{"formula": "C4Nb3Zr", "sg": "R-3m, rhombohedral", "xc": "linear response in PBEsol", "electron-phonon coupling constant λ": 0.72}
{"formula": "Hf3ZrN2", "sg": "C2/m", "xc": "linear response in r2SCAN", "electron-phonon coupling constant λ": 0.59}